Calculated properties

Q: What does r2SCAN+rVV10 give for the ligand transfer F* + Sn(acac)2 → acac* + SnF(acac), which hands acac to a top Sc atom (originally bonded to 5 F) on five-coordinate site of ScF3(100) (simulation cell with a 1.62 nm² cross-section parallel to the surface) (remark: the saddle covers only a later part of the step)?
A: The r(O-Sc) at the TS, bond formed is 2.03 Å, the r(Sn-F) at the TS, bond formed is 2.12 Å, the Sn-O distance at the transition state, a bond that the reaction breaks, shorter of two is 2.54 Å, the Sn-O interatomic distance at the saddle point, longer of two bonds the reaction breaks is 4.71 Å and the lower limit of the imaginary vibrational frequency at the transition state is 42 cm⁻¹.